Computed values

We ran r2SCAN meta-GGA on Mo at the symmetric [1-210] tilt grain boundary with (10-11) boundary plane in hcp Ru (ground-state solute position, one solute per 0.66 nm² of boundary) and found that its smallest Mo-Ru spacing around the Mo solute is 2.62 Å, its Bader partial charge of the Mo impurity atom is 0.85 e and its Mo solute Voronoi volume is 14.3 Å³.
We ran r2SCAN meta-GGA on Mo substituting for Ru at the Σ3 (112)[1-10] symmetric tilt grain boundary in CsCl-type RuAl (most stable site, one solute atom per 0.87 nm²) (remark: the host has moments that may be an artifact) and found that its smallest Mo-Ru spacing around the Mo solute is 2.35 Å, its smallest Mo-Al spacing around the Mo solute is 2.61 Å, its Bader partial charge of the Mo impurity atom is -0.06 e and its Mo solute Voronoi volume is 14.4 Å³.